Calculated properties

Crystal  Symmetry  System  Method  Remark  ΔEf [eV atom⁻¹]  measured
InBNP  P3m1, #156  -  PBEsol  -  -0.20  -
Ti2SnPb3O9  Cmmm, #65  -  PBEsol  -  -2.07  -
BiGa3Tl3Li  P4mm, #99  -  PBEsol  -  -0.05  -
AlB6As7  Fmm2, #42  -  PET-OMAD-S (machine-learned potential)  doubtful: it includes the strain energy of another functional's geometry  0.47  -
Ti3Se2Te4  P3m1  -  PBE+D3(BJ)  -  -0.84  -
W2VNb  P2/m, #10  -  SevenNet-l3i5 (machine-learned potential)  -  -0.04  -
Cu6CSe  P-6m2  -  PBEsol  -  0.55  -
TiZrBa2O6  Pmm2, #25  -  SevenNet-l3i5 (machine-learned potential)  -  -3.15  -
SnTiBa2O6  P4/mmm, #123  -  PBEsol  doubtful: it includes the strain energy of another functional's geometry  -2.73  -
WBa2TeO8  I-4, #82  -  r2SCAN  -  -2.41  -
PbNiCu2S4  I-4, #82  -  PBEsol  -  -0.28  -
CdPbSi  P63/mmc  -  r2SCAN  -  0.46  -
In5P2AsN2  Cm, #8  -  r2SCAN  -  -0.15  -
HfZr2TaSi4  Pmmm  -  PBEsol  -  -0.52  -
SnAuInLi  F-43m, #216  -  optB88-vdW  doubtful: it includes the strain energy of another functional's geometry  -0.18  -
berlinite (AlPO4)  P3221  -  PBE  doubtful: it includes the strain energy of another functional's geometry  -2.55  formation enthalpy = -1733.9 kJ/mol (berlinite, single crystal, 298 K)
GeSb2Se4  I-4m2, #119  -  PBE  -  -0.16  -
Al3B3N4P2  Amm2, #38  -  r2SCAN+D3(BJ)  doubtful: it includes the strain energy of another functional's geometry  -0.34  -
ZrTi3Si4  Pm  -  PET-OMAD-S (machine-learned potential)  -  -0.88  -
alpha-NaOH  Cmcm  started as Cmcm  PBEsol+D3  doubtful: it relaxed to a cell whose proportions differ from the given one's by over 8%  -1.53  formation enthalpy = -425.61 kJ/mol (298.15 K)
InGaLa2O6  R-3, #148  -  PBE  -  -2.54  -
Ag3Cu3Al2  R-3m  -  PBEsol  -  -0.08  -
ordered W0.75Mo0.25Te2  Pmm2, #25  -  LDA  doubtful: it includes the strain energy of another functional's geometry  -0.09  -
Li2Ge5  P4/mbm  -  MS2  doubtful: it includes the strain energy of another functional's geometry  -0.08  -